ωB97M-V//ωB97X-D3(BJ) predicts that the gas-phase dissociative electron attachment e⁻ + ZrH2F → ZrHF + H⁻ (remark: not checked against measurements) has a thermochemical threshold energy at 0 K of 2.42 eV.
r2SCAN-D4//ωB97X-D3(BJ) predicts that the gas-phase dissociative electron attachment e⁻ + NiF3 → NiF2⁻ + F (remark: not checked against measurements) has a thermochemical threshold energy at 0 K of 0.43 eV.